HfPd [P4/nmm]; r2SCAN meta-GGA; electronic density of states near the Fermi level (within about 0.2 eV): 0.757 states/eV per atom
intermetallic Fe7Ga [I4/mmm]; r2SCAN+rVV10; formation energy: -0.07 eV/atom